Computed values

formula & space group & theory & result \\
\hline
Ca2Pd6Ge & C2/m & r²SCAN & Bader partial charge averaged over Ca sites 1.40 e; Bader partial charge averaged over Pd sites -0.52 e; Bader partial charge averaged over Ge sites 0.33 e \\
AgZn3 & Pmmn & r²SCAN & Bader partial charge averaged over Ag sites -0.37 e; Bader partial charge averaged over Zn sites 0.12 e \\
IrPdAl4 & C2/m & r²SCAN & Bader partial charge averaged over Ir sites -4.03 e; Bader partial charge averaged over Pd sites -2.47 e; Bader partial charge averaged over Al sites 1.62 e \\
MnCoNiZn & F-43m & r²SCAN & Bader partial charge averaged over Mn sites 0.55 e; Bader partial charge averaged over Co sites -0.24 e; Bader partial charge averaged over Ni sites -0.45 e; Bader partial charge averaged over Zn sites 0.13 e \\